DFT results

Calculations on GaS in P-6m2 with r2SCAN+rVV10 and r2SCAN yield a Raman shift Δν̃ of the most intense peak of 189 1/cm, a strongest Raman peak area as % of total spectral area of 59, a scattering efficiency of the most intense Raman band of 1900 ×10⁻⁹ per cm per sr, a total Raman scattering efficiency S of 3300 ×10⁻⁹ per cm per sr and a Tr(ε_∞)/3 of 5.90. In the lab, GaS (hexagonal, P63/mmc) shows an electronic permittivity of 6.7 (in the basal plane). Calculations on Zn2Mn2Nb2O9 in No. 165 (for T = 300 K) with r2SCAN+U yield a 3rd-order/2nd-order force ratio in percent for thermal displacements with classical statistics of 17, a percent 4-phonon contribution to τ⁻¹ of heat-carrying phonons of 22 and a 100 × κ_C/(κ_P + κ_C) of 37. With r²SCAN, we obtain for ScIn2AlO6 in No. 146 (remark: signs depend on the cell's orientation) a Pockels tensor component r33 (electronic part) of 0.04 pm/V, a Pockels tensor component r13 (electronic part) of 0.12 pm/V, a Pockels tensor component r11 (electronic part) of 0.42 pm/V, a Pockels tensor component r51 (electronic part) of 0.12 pm/V, a Pockels tensor component r41 (electronic part) of 0.00 pm/V and a Pockels tensor component r22 (electronic part) of -0.19 pm/V. Calculations on MgMnO3 in No. 148 (for T = 600 K) with r2SCAN+U yield a 3rd-order/2nd-order force ratio in percent for thermal displacements with classical statistics of 18, a percent 4-phonon contribution to τ⁻¹ of heat-carrying phonons of 8 and a 100 × κ_C/(κ_P + κ_C) of 6. With HSE06 with spin–orbit coupling, we obtain for electron transport in CaTe2F10 in No. 15 a thermopower S with 1e+18 carriers/cm³ at 900 K of -754 uV/K, a thermopower S with 1e+19 carriers/cm³ at 900 K of -556 uV/K, a thermopower S with 1e+20 carriers/cm³ at 900 K of -358 uV/K and a thermopower S with 1e+21 carriers/cm³ at 900 K of -164 uV/K. With r²SCAN, we obtain for cadmium sulfide (CdS) in No. 186 a temperature coefficient of the band gap at 300 K of -0.47 meV/K, a zero-point renormalization of the band gap of -98 meV, a total bandgap shift (zero-point + thermal) at 300 K of -199 meV, a thermal shift of the energy gap on going from 0 to 300 K of -101 meV and a Tr(ε_∞)/3 of 5.40. As measured, CdS (wurtzite, P63mc) has an electronic permittivity of 5.4. Calculations on free holes in MgHfF6 in No. 148 with HSE06 with spin–orbit coupling (remark: The holes are so heavy that they may hop rather than move in bands, which the calculation assumes) yield a thermopower S with 1e+18 carriers/cm³ at 600 K of 888 uV/K, a thermopower S with 1e+19 carriers/cm³ at 600 K of 690 uV/K, a thermopower S with 1e+20 carriers/cm³ at 600 K of 491 uV/K and a thermopower S with 1e+21 carriers/cm³ at 600 K of 292 uV/K. Calculations on MnNbO3 in No. 2 (for T = 600 K) with r2SCAN+U yield a frequency at 50% cumulative lattice thermal conductivity of 70 1/cm and a frequency at 90% cumulative lattice thermal conductivity of 231 1/cm.